Fe₂RhPd (space group P4/mmm), neutral Pd vacancy, 32-atom cell; r2SCAN+rVV10; D(E) averaged from about 0.4 eV below to about 0.4 eV above E_F: 0.650 states/eV per atom; total magnetic moment per cell: 0.001 Bohr magnetons; maximum local spin moment: 3.412 Bohr magnetons
Ti₆InBi (space group Amm2), neutral Ti vacancy (site 3 of 4), 32-atom cell; r²SCAN; D(E) averaged from about 0.4 eV below to about 0.4 eV above E_F: 1.173 states/eV per atom
Ca₂Pt₄Al₃Si (space group P4̄m2), neutral antisite Ca on the Pt sublattice (site 1 of 3), 30-atom cell; GGA-PBEsol; D(E) averaged from about 0.4 eV below to about 0.4 eV above E_F: 0.465 states/eV per atom
La₈GeTe₄S₃ (space group R3̄m), neutral La vacancy (next to 1 Ge, 2 S and 3 Te), 32-atom cell; r²SCAN; D(E) averaged from about 0.4 eV below to about 0.4 eV above E_F: 0.425 states/eV per atom
Mg₃Pd₂Ag₃ (space group P6̄2m); r2SCAN+rVV10; D(E) averaged from about 0.4 eV below to about 0.4 eV above E_F: 0.306 states/eV per atom
Hf₆CoZn₂ (space group P6̄2m), Nb atom occupying a Hf lattice site (13-fold site), 16.7% Nb; MN15-L; D(E) averaged from about 0.4 eV below to about 0.4 eV above E_F: 1.062 states/eV per atom
Ta₂Nb₄Si₅ (space group C2/c), neutral Si vacancy (next to 5 Nb, 3 Si and 2 Ta), 44-atom cell; HSE; D(E) averaged from about 0.4 eV below to about 0.4 eV above E_F: 0.379 states/eV per atom
CaCu₄In (space group F4̄3m); r²SCAN; D(E) averaged from about 0.4 eV below to about 0.4 eV above E_F: 0.414 states/eV per atom
Hf₂Zr₂S₅Te₃ (space group P1), neutral antisite Te on the S sublattice (site 4 of 5), 24-atom cell; r2SCAN+D3(BJ); D(E) averaged from about 0.4 eV below to about 0.4 eV above E_F: 0.159 states/eV per atom
Zr₂Ru₁₂Si₇ (space group P6̄), neutral Zr self-interstitial, 42-atom cell; r²SCAN; D(E) averaged from about 0.4 eV below to about 0.4 eV above E_F: 0.664 states/eV per atom
In₄N₂PAs (space group R3m), S atom occupying a N lattice site (site 2 of 2), 1 in 8; r2SCAN+SOC; D(E) averaged from about 0.4 eV below to about 0.4 eV above E_F: 0.096 states/eV per atom
Mg₃Pt₁₂Ag (space group P4/mmm); r2SCAN+SOC; D(E) averaged from about 0.4 eV below to about 0.4 eV above E_F: 0.755 states/eV per atom
Sc₆Al₂CO (space group Fm3̄m), neutral Al self-interstitial, 30-atom cell; r²SCAN; D(E) averaged from about 0.4 eV below to about 0.4 eV above E_F: 0.497 states/eV per atom
NiGeP3 (space group Cc), neutral B interstitial, 30-atom cell; r2SCAN+rVV10; D(E) averaged from about 0.4 eV below to about 0.4 eV above E_F: 0.302 states/eV per atom
Sc3SiS2 (space group Immm), neutral Si-on-S antisite, 30-atom cell; r²SCAN; D(E) averaged from about 0.4 eV below to about 0.4 eV above E_F: 0.247 states/eV per atom
YZr2Pt9 (space group P4/mmm), W substituting for Zr, 1 in 4; GGA-PBEsol; D(E) averaged from about 0.4 eV below to about 0.4 eV above E_F: 0.320 states/eV per atom
V₂Rh₃Pt (space group Cmmm); optPBE-vdW; D(E) averaged from about 0.4 eV below to about 0.4 eV above E_F: 1.017 states/eV per atom
LaScPd₆ (space group P4/mmm), neutral Pd vacancy (next to 8 Pd and 4 Sc), 32-atom cell; GGA-PBEsol; D(E) averaged from about 0.4 eV below to about 0.4 eV above E_F: 0.457 states/eV per atom
TaCo₃ (space group I4/mmm); r2SCAN+rVV10; D(E) averaged from about 0.4 eV below to about 0.4 eV above E_F: 1.045 states/eV per atom
Fe₃Ni₁₃ (space group P6̄m2), Pd atom occupying a Ni lattice site (next to 12 Ni), 1 in 39; r²SCAN; D(E) averaged from about 0.4 eV below to about 0.4 eV above E_F: 0.789 states/eV per atom; spin polarisation of the electronic states near the Fermi level: -63.57 %; total magnetic moment per cell: 53.71 Bohr magnetons; maximum local spin moment: 3.113 Bohr magnetons
SrMoNiP2 (space group I-4m2), neutral C interstitial, 25-atom cell; r2SCAN+rVV10+SOC; D(E) averaged from about 0.4 eV below to about 0.4 eV above E_F: 0.435 states/eV per atom
CaCu₂Zn₃ (space group P6/mmm), Na atom occupying a Ca lattice site, 1 in 6; HSEsol; D(E) averaged from about 0.4 eV below to about 0.4 eV above E_F: 0.362 states/eV per atom
HfZrSnS₂Te₃Se (space group Cm); GGA-PBEsol; D(E) averaged from about 0.4 eV below to about 0.4 eV above E_F: 0.370 states/eV per atom
Ca₂Pt₆Si₃ (space group P31m); r²SCAN; D(E) averaged from about 0.4 eV below to about 0.4 eV above E_F: 0.359 states/eV per atom